DFT-r2SCAN gives Cd₃Sn₄S₃Se₄ (R3m) an E_f of -0.5 eV per atom.
WC predicts that FeIr2Al4 (P4/mmm) (remark: doubtful: it includes the strain energy of another functional's geometry) has an E_f of -0.6 eV per atom.
DFT-PBEsol predicts that NaRuO₃ (P2₁/c) has an E_f of -1.2 eV per atom.
DFT-HSE06 predicts that ZrNb4 (C2/m) has an E_f of 0.1 eV per atom.